Computed values

Crystal	Symmetry	Functional	Result
C13H12ClNO	No. 2	r2SCAN+rVV10	E_hull 221 meV atom⁻¹; crystal binding energy relative to isolated atoms 5.01 eV atom⁻¹; mass per unit volume 1.43 g/cc
Sr2FePuO6	No. 14	r2SCAN+U	E_hull 24 meV atom⁻¹; mass per unit volume 6.98 g/cc; formation energy with SOC -2.934 eV atom⁻¹